We ran r²SCAN with HSE06 band edges on Hf2Pd/3C-SiC(001) (remark: this method failed its lab check) and found that its ΦBn is 0.22 eV and its ΦBp is 2.01 eV.
When the Pm-3m HoHg(110)/P-3m1 MgCl2(0001) interface is calculated with r²SCAN+rVV10 (remark: this method failed a lab check: work of separation), the ideal work of separation (W_sep) is 0.22 J m-2.
We ran r²SCAN+rVV10 with HSE06 band edges on the I-42d AgInTe2(001)/I4/mmm SnF4(001) heterojunction and found that its valence band lineup (AgInTe2 measured from SnF4) is 5.39 eV and its conduction band lineup (AgInTe2 measured from SnF4) is 0.64 eV.
When the P6_3/mmc ZrNi3(10-10)/R-3m YOF(0001) interface is calculated with r²SCAN+rVV10, the minimum distance across the interface d_min is 2.19 Å and the interface dipole potential step ΔV is 0.81 eV.
We ran a dielectric-dependent hybrid with spin–orbit coupling on β-AlIn0.25Ga0.75O3/β-Al1.25Ga0.75O3 on β-Al1.25Ga0.75O3(−201) and found that its conduction band lineup (β-Al1.25Ga0.75O3 measured from β-AlIn0.25Ga0.75O3) is 0.518 eV, its theoretical bandgap of β-AlIn0.25Ga0.75O3 is 5.856 eV and its theoretical bandgap of β-Al1.25Ga0.75O3 is 6.704 eV.
When Hf2Si on diamond(001) is calculated with r²SCAN with HSE06 band edges (remark: this method failed its lab check), the ΦBn is 3.82 eV and the ΦBp is 1.47 eV.
We ran r²SCAN+rVV10 with HSE06 band edges on Pt(111) on a Nb2O5(111) substrate and found that its ΦBn is 1.22 eV.
When Er3Si5/ZnTe(110) is calculated with r2SCAN meta-GGA, the energy per unit interface area is -0.34 J m-2.
When the P-31m BaSb2O6(10-12)/Cmc2_1 SrBi2Ta2O9(100) heterojunction is calculated with r²SCAN+rVV10 with HSE06 band edges, the valence band lineup (BaSb2O6 measured from SrBi2Ta2O9) is -0.44 eV and the conduction band lineup (BaSb2O6 measured from SrBi2Ta2O9) is 0.69 eV.
We ran r²SCAN+rVV10 on the P4_2/mnm MgF2(101)/Fm-3m Pd(111) interface (remark: this method missed its lab check) and found that its film material's bulk k-value (static, out-of-plane) is 4.72 and its surface-normal component of the film material's bulk electronic dielectric tensor is 1.98.
When the I4/mcm Hf2Si(101)/Fd-3m La2Hf2O7(110) interface is calculated with r²SCAN+rVV10, the minimum distance across the interface d_min is 1.94 Å and the interface dipole potential step ΔV is 1.11 eV.
When a Hf3Al/ZrO2 stack is calculated with r2SCAN meta-GGA (remark: a learned potential made the glass), the workfunction of the detached gate metal is 3.599 eV and the unrelaxed W_sep is 4.153 J m-2.